First-principles data

Co$_{2}$LaB$_{2}$ (I4/mmm) | phonons alone in r2SCAN, at 300 K | electronic mean free path ℓ at T = 300 K calculated with r²SCAN: 7.0 nm
Ti5Al2C3 (R-3m) | phonons alone in r2SCAN, at 300 K | electronic mean free path ℓ at T = 300 K calculated with r²SCAN: 12.4 nm